Simulation summary

crystal, system, theory, remark, result
monoclinic β-Ga2O3 (C2/m) with 2.78% of the O atoms replaced by Cl (1.6×10²¹ cm⁻³), "neutral dopant in a periodic supercell, site coordinated by 3 Ga (1 tetrahedral), undoped r2SCAN lattice parameters, C_s site symmetry, without SOC", HSE06 on r²SCAN geometries, this method missed its lab check, "absorption-edge blueshift of the pristine host in the rigid-band approximation (RBA) at equivalent electron doping 1.395 eV; m*_opt (undoped host, rigid bands, same electron concentration) 0.466 mₑ; unscreened free-carrier plasma energy from rigid filling of the undoped host's conduction bands to the same electron concentration 2.17 eV"
F-43m InP with [Si_In] = 1.2×10²¹ cm⁻³ (6.25% of In sites), "neutral dopant repeated periodically, cell clamped at the dopant-free r2SCAN+rVV10 lattice, SO coupling ignored", LAK on r²SCAN geometries, the same calculation in HSE06 missed its lab check, "absorption-edge blueshift of the pristine host in the rigid-band approximation (RBA) at equivalent electron doping 1.008 eV; m*_opt (undoped host, rigid bands, same electron concentration) 0.326 mₑ; unscreened free-carrier plasma energy from rigid filling of the undoped host's conduction bands to the same electron concentration 2.28 eV"
"In2O3 (cubic, Ia-3) with a substitutional Hf content of 9.5×10²⁰/cm³ (3.12% of In lattice sites)", "ordered array of neutral impurities, 6 nearest-neighbor O, pure host's r2SCAN lattice, local symmetry 2, spin-orbit coupling neglected", r2SCAN, "the same calculation in HSE06 missed its lab check; another form is close in energy, and other methods may prefer it", "absorption-edge blueshift of the pristine host in the rigid-band approximation (RBA) at equivalent electron doping 1.221 eV; m*_opt (undoped host, rigid bands, same electron concentration) 0.389 mₑ; unscreened free-carrier plasma energy from rigid filling of the undoped host's conduction bands to the same electron concentration 1.84 eV"
Ge (Fd-3m) with Sb on 1.56% of the Ge sites (6.8×10²⁰ cm⁻³), "periodic array of neutral dopants, at the undoped r2SCAN lattice, no spin-orbit coupling, conduction band edge taken at L", LAK on r²SCAN geometries, the same calculation in HSE06 missed its lab check; the sampled k-points may miss some valleys, optical gap widening in a charged cell of the undoped host with as many extra electrons and a uniform positive background 0.363 eV; conductivity effective mass of the undoped host with an equal electron concentration in jellium 0.180 mₑ; unscreened Drude plasma energy with the dopants replaced by jellium at the same free-electron density 2.29 eV
"Se-substituted GaN (P63mc, N-site dopant fraction 2.78%, dopant concentration 1.2×10²¹ cm⁻³)", "periodically repeated neutral dopants, lattice constants fixed at the undoped r2SCAN values, no SOC", HSE06 on r²SCAN geometries, this method missed its lab check, "absorption-edge blueshift of the pristine host in the rigid-band approximation (RBA) at equivalent electron doping 1.528 eV; m*_opt (undoped host, rigid bands, same electron concentration) 0.446 mₑ; unscreened free-carrier plasma energy from rigid filling of the undoped host's conduction bands to the same electron concentration 1.94 eV"
InAs (F-43m) with Sn replacing 3.12% of the In atoms (5.6×10²⁰ cm⁻³), "neutral dopant repeated periodically, cell clamped at the dopant-free r2SCAN+rVV10 lattice, SO coupling ignored", r2SCAN, the same calculation in HSE06 missed its lab check; the sampled k-points may miss some valleys, optical gap widening in a charged cell of the undoped host with as many extra electrons and a uniform positive background 1.417 eV; conductivity effective mass of the undoped host with an equal electron concentration in jellium 0.237 mₑ; unscreened Drude plasma energy with the dopants replaced by jellium at the same free-electron density 1.80 eV
InGaZnO4 (R3m) with [Ta_Ga] = 7.7×10²⁰ cm⁻³ (6.25% of all Ga sites), "non-SOC calculation, crystal with distinct Ga and Zn layers, ordered array of charge-neutral dopants, undoped lattice constants from r2SCAN", LAK on r²SCAN geometries, the same calculation in HSE06 missed its lab check, "absorption-edge blueshift of the pristine host in the rigid-band approximation (RBA) at equivalent electron doping 1.409 eV; m*_opt (undoped host, rigid bands, same electron concentration) 0.497 mₑ; unscreened free-carrier plasma energy from rigid filling of the undoped host's conduction bands to the same electron concentration 2.06 eV"
GaAs (F-43m) with Si on 1.56% of the As sites (3.4×10²⁰ cm⁻³), "periodic array of neutral dopants, at the undoped r2SCAN lattice, no spin-orbit coupling", r2SCAN, the same calculation in HSE06 missed its lab check, doping-induced increase in optical bandgap 0.262 eV; hole conductivity effective mass 0.404 mₑ; unscreened free-carrier plasma energy 1.08 eV